the reaction RuCl4(g) + 2/3 Al(CH3)3(g) → Ru(s) + 2/3 AlCl3(g) + 2 CH3Cl(g) was studied in CCSD(T) with measured sublimation enthalpies, where its 298 K reaction enthalpy equals -4.42 eV.
the reaction MoOCl4(g) + 2 H2O(g) → Mo(s) + 3/2 O2(g) + 4 HCl(g) was studied in CCSD(T) with measured sublimation enthalpies, where its 298 K reaction enthalpy equals 6.74 eV.